CsCl-type ScCo, (110) facet, film thickness 10.9 Å
functional: HSE03
maximum local spin moment: 1.635 μ_B